{"formula": "BaSn2O3(100) surface", "sg": "Imma, no. 74", "case": "t_film = 9.2 Å", "xc": "r2SCAN", "electron affinity [eV]": 3.22}
{"formula": "LuPd2Si2", "sg": "I4/mmm", "case": "neutral Pd vacancy, 25-atom cell, from the pure elements", "xc": "PBEsol", "defect formation energy [eV]": 1.94}
{"formula": "CoPt2Rh12", "sg": "I4/m, no. 87", "xc": "PBEsol+DMFT", "calculated band gap [eV]": 0.00}
{"formula": "Mg2Zn3S3Te2", "sg": "R3m", "case": "(11-20) surface, 8.2 Å film", "xc": "MS1", "remark": "doubtful: it includes the strain energy of another functional's geometry", "surface energy [J/m2]": 0.33}
{"formula": "rhodium sesquioxide(II)", "case": "(100)-oriented surface, t_film = 14.5 Å", "xc": "r2SCAN+SOC", "electron affinity [eV]": 3.93}
{"formula": "Sr2ZnPAs(100) surface", "sg": "P21/m, no. 11", "case": "t_film = 14.1 Å", "xc": "r2SCAN+rVV10", "surface energy [J/m2]": 0.52}
{"formula": "Zr2Pd4ZnAl(10-10) surface", "sg": "P-3m1, no. 164", "case": "t_film = 3.7 Å", "xc": "PBEsol", "surface energy [J/m2]": 2.25}
{"formula": "YScCr2O8(100) surface", "sg": "I-4m2, no. 119", "case": "t_film = 10.4 Å", "xc": "LDA", "net moment [μB/atom]": 0.16}
{"formula": "SnSi3", "sg": "P-4m2, no. 115", "case": "neutral silicon vacancy (V_{Si}) (next to 4 Si), 32-site supercell, μ_Si at the Si-rich limit", "xc": "LDA", "remark": "doubtful", "defect formation energy [eV]": 3.37}
{"formula": "MnTi2S4", "sg": "C2/m", "xc": "r2SCAN", "remark": "doubtful", "volume [Å³/atom]": 17.7}
{"formula": "TiNb7", "sg": "I4/mmm", "xc": "PBEsol", "remark": "without LO-TO splitting", "top optical phonon [cm-1]": 228}
{"formula": "Al7P5As2", "sg": "Cm, no. 8", "case": "neutral phosphorus-on-aluminum antisite (P_{Al}) (site 2 of 7), 42-atom host supercell, chemical potentials taken from the elemental phases", "xc": "revTPSS", "remark": "doubtful: it includes the strain energy of another functional's geometry", "defect formation energy [eV]": 2.90}
{"formula": "TaRh(001) surface", "sg": "Pmma, no. 51", "case": "t_film = 14.3 Å", "xc": "PBEsol", "density of states within about 0.4 eV of the Fermi level [states/eV per atom]": 0.925}
{"formula": "Sn2Ge3", "sg": "C2/c", "xc": "PBEsol", "density of states within about 0.4 eV of the Fermi level [states/eV per atom]": 0.117}
{"formula": "Au4CuInSn6", "sg": "R3, no. 146", "case": "lithium-for-gold substitution (Li_{Au}) (site 1 of 4), 1 out of 8", "xc": "r2SCAN", "substitution energy [eV]": -0.19}
{"formula": "Ba3FeN3", "sg": "P63/m, no. 176", "case": "carbon-for-nitrogen substitution (C_{N}), 1 out of 12", "xc": "HSE06", "remark": "doubtful: it includes the strain energy of another functional's geometry", "substitution energy [eV]": 2.33}
{"formula": "BiAs3Se6", "sg": "P21/m", "case": "(010) surface, 7.7 Å film", "xc": "EV93", "electron affinity [eV]": 4.09}
{"formula": "MoRuGe2", "sg": "P21, no. 4", "xc": "PET-OMAD-S (machine-learned potential)", "energy of formation [eV/atom]": -0.25}
{"formula": "Mn3SnC", "sg": "Cmcm, no. 63", "xc": "PBEsol+DMFT", "largest lasting moment of a d shell in the paramagnet [μB]": 2.767, "largest instantaneous moment of a d shell [μB]": 3.124}
{"formula": "beta-Li3TaO4", "sg": "C2/c", "case": "Ni substituting for Li (site 1 of 3), 1 in 12", "xc": "PBEsol", "calculated gap between filled and empty levels [eV]": 0.462}
{"formula": "Hg7STe6", "sg": "I-4m2, no. 119", "case": "copper-for-mercury substitution (Cu_{Hg}) (site 4 of 4), 1 out of 14", "xc": "r2SCAN", "lattice constant a [Å]": 4.563, "lattice constant c [Å]": 44.55, "mean distance from the doped site to its 4 nearest neighbours [Å]": 2.562, "change in volume per atom [%]": -2.685}
{"formula": "Rh5Ga2Ge", "sg": "Pbam, no. 55", "xc": "r2SCAN", "lattice constant a [Å]": 5.309, "lattice constant b [Å]": 10.16, "lattice constant c [Å]": 4.087}
{"formula": "Cd2Hg3S3Se2(010) surface", "sg": "Imm2, no. 44", "case": "t_film = 8.5 Å", "xc": "SOGGA", "calculated band gap [eV]": 0.85}
{"formula": "FeCoNi8", "sg": "P4/m, no. 83", "xc": "MACE-MPA-0 (machine-learned potential)", "bulk modulus [GPa]": 209}